DD-PBE0 on HSE06 geometries run on wurtzite GaN, complex formed by a fluorine substitutional on nitrogen and the gallium vacancy, charge 0, spin 1/2, about C1 symmetry, nucleus: Ga with 4 N at 1.92 to 1.96 Å, 1.92 Å from the atom with the most spin finished: quadrupole coupling eQVzz/h of ⁶⁹Ga = 14.0 MHz, net spin on the atom (in its Voronoi cell) = -0.005 electrons
HSE06 run on beta-Ga2O3 (No. 12), zinc substitutional on gallium, charge 0, spin 1/2, on the Ga site with 4 O at a mean 1.84 Å, about Cs symmetry, nucleus: Ga with 4 O at 1.83 to 1.87 Å, 4.43 Å from the atom with the most spin, mean of 2 alike finished: quadrupole coupling eQVzz/h of ⁶⁹Ga = -15.2 MHz, field-gradient asymmetry η = 0.87, net spin on the atom (in its Voronoi cell) = 0.001 electrons, net p spin on the atom (in its PAW sphere) = 0.001 electrons, net d spin on the atom (in its PAW sphere) = 0.001 electrons
DD-PBE0 on HSE06 geometries run on Ga1 In1 O4 Zn1 (No. 10), complex formed by a gallium-on-zinc antisite defect and a native oxygen interstitial, Ga and Zn ordered in rows, charge 0, spin 1/2, about C1 symmetry, nucleus: Ga with 5 O at 1.82 to 2.25 Å, 4.21 Å from the atom with the most spin (remark: this charge is never the stable one) finished: quadrupole coupling eQVzz/h of ⁶⁹Ga = 19.8 MHz, net spin on the atom (in its Voronoi cell) = 0.003 electrons